DFT results

With DFT (r2SCAN), we obtain for YMgZn in P-62m, hexagonal a shear modulus of 28 GPa and a Young's modulus of 72 GPa. With DFT (r2SCAN), we obtain for Y2Pt in Pnma, orthorhombic a shear modulus of 24 GPa and a Young's modulus of 66 GPa. With DFT (r2SCAN), we obtain for ThReO4(PO4) in I-4m2, tetragonal a shear modulus of 18 GPa and a Young's modulus of 50 GPa. Calculations on beryllium dichloride in I-42d, tetragonal with r²SCAN+U yield a shear modulus of 15.6 GPa and a Young's modulus of 36.4 GPa. With DFT (r2SCAN), we obtain for ThB2C in R-3m a shear modulus of 129 GPa and a Young's modulus of 314 GPa. With DFT (r2SCAN), we obtain for Gd3Tm3AuBi2 in P-62m, hexagonal a shear modulus of 35 GPa and a Young's modulus of 89 GPa. With r²SCAN+rVV10, we obtain for KNb3O2N4 in C2/c a shear modulus of 36 GPa and a Young's modulus of 94 GPa. Calculations on WCoGa8 in Pm-3m, cubic with DFT (r2SCAN) yield a shear modulus of 61.9 GPa and a Young's modulus of 155 GPa. With DFT (r2SCAN), we obtain for WRe3Co2B3 in Amm2, orthorhombic a shear modulus of 140.4 GPa and a Young's modulus of 373 GPa. Calculations on NaSbN2 in R-3m, rhombohedral with DFT (r2SCAN) yield a shear modulus of 81.5 GPa and a Young's modulus of 198 GPa. With DFT (r2SCAN), we obtain for GdRu2CP in Cmcm, orthorhombic a shear modulus of 86.5 GPa and a Young's modulus of 227 GPa. With DFT (r2SCAN), we obtain for B2C2N in R-3m a shear modulus of 301.7 GPa and a Young's modulus of 705 GPa. Calculations on K3Nb3Si2O13 in P31c, trigonal with r²SCAN+rVV10 yield a shear modulus of 67 GPa and a Young's modulus of 166 GPa. Calculations on protactinium(V) fluoride in I4/m, tetragonal with r²SCAN+rVV10 yield a shear modulus of 16 GPa and a Young's modulus of 42 GPa. Calculations on BIBO in C2, monoclinic with r²SCAN+rVV10 yield a shear modulus of 38 GPa and a Young's modulus of 93 GPa. With r²SCAN+rVV10, we obtain for ScInTe2 in P-3m1, trigonal a shear modulus of 20 GPa and a Young's modulus of 52 GPa. With DFT (r2SCAN), we obtain for Heusler Fe2VAl a shear modulus of 164 GPa and a Young's modulus of 400 GPa. With DFT (r2SCAN), we obtain for LuPdGa in P-62m a shear modulus of 30 GPa and a Young's modulus of 81 GPa. Calculations on CuSbCl in P-3m1, trigonal with r²SCAN+rVV10 yield a shear modulus of 16 GPa and a Young's modulus of 42 GPa. With DFT (r2SCAN), we obtain for Eu2FeH6 in Fm-3m a shear modulus of 36 GPa and a Young's modulus of 90 GPa. Calculations on RbLi4Ca2Sb3 in R-3m with DFT (r2SCAN) yield a shear modulus of 19.2 GPa and a Young's modulus of 46 GPa. With DFT (r2SCAN), we obtain for orthorhombic perovskite barium cerium oxide in Pnma, orthorhombic a shear modulus of 51 GPa and a Young's modulus of 134 GPa. Calculations on Ti3W2O11Cl2 in P1 with r²SCAN+rVV10 yield a shear modulus of 39 GPa and a Young's modulus of 99 GPa. Calculations on Na2TiWO4 in Pmma, orthorhombic with DFT (r2SCAN) yield a shear modulus of 117.8 GPa and a Young's modulus of 287 GPa. With DFT (r2SCAN), we obtain for LuCdAl in P-3m1, trigonal a shear modulus of 39.1 GPa and a Young's modulus of 99 GPa. With r²SCAN+rVV10, we obtain for PtF4 in C2/c (no spin) a shear modulus of 15.6 GPa and a Young's modulus of 40 GPa. With r²SCAN+U, we obtain for CoPt3O4 in C2/m, monoclinic a shear modulus of 58 GPa and a Young's modulus of 157 GPa. Calculations on LiNbO3-type lead nickelate with DFT (r2SCAN) yield a shear modulus of 67 GPa and a Young's modulus of 174 GPa. Calculations on Ni2TaGa in I4/mmm, tetragonal (without spin polarization) with DFT (r2SCAN) yield a shear modulus of 36 GPa and a Young's modulus of 102 GPa. With DFT (r2SCAN), we obtain for MnFeB in P4/mbm, tetragonal a shear modulus of 154 GPa and a Young's modulus of 356 GPa. With DFT (PBE), we obtain for Nb6SnSb in Pm-3, cubic a shear modulus of 59 GPa and a Young's modulus of 159 GPa. With DFT (r2SCAN), we obtain for RbSi3As3 in Pmn21, orthorhombic a shear modulus of 17 GPa and a Young's modulus of 43 GPa.